{"formula": "LaSc₇", "sg": "Fm3̄m", "xc": "r²SCAN", "G-modulus [GPa]": 27.0, "Young's modulus [GPa]": 68.0, "negative ratio of transverse to axial strain": 0.26, "theoretical density [g/cc]": 3.59, "B [GPa]": 47.4, "universal anisotropy": 1.8}
{"formula": "Sr₂RuPt₃Ge₄", "sg": "P4̄m2", "xc": "r²SCAN", "G-modulus [GPa]": 50.4, "Young's modulus [GPa]": 132, "negative ratio of transverse to axial strain": 0.31, "theoretical density [g/cc]": 9.92, "B [GPa]": 116, "universal anisotropy": 0.13}